{"compound": "BeBrCl", "space_group": "Ima2, no. 46", "system": "-1% [001] uniaxial strain", "method": "r2SCAN+D3(BJ)", "remark": "doubtful", "hole effective mass (harmonic mean over directions) [mₑ]": 3.357}
{"compound": "Sn2GeMgO4", "system": "nanosheet, uniaxial strain of -0.8% parallel to the shortest primitive vector", "method": "r2SCAN+rVV10", "hole effective mass (harmonic mean over directions) [mₑ]": 4.902, "strain energy [meV/atom]": 0.211, "σ2D (uniaxial, tensile positive) [N/m]": -0.240}
{"compound": "HfGeO4", "space_group": "P2_12_12, no. 18", "method": "PBE", "hole effective mass (harmonic mean over directions) [mₑ]": 1.550}
{"compound": "In2GaAl3N6", "space_group": "Cm", "system": "+2.4% uniaxial strain along [100], other dimensions held", "method": "PBEsol", "remark": "doubtful", "hole effective mass (harmonic mean over directions) [mₑ]": 0.542}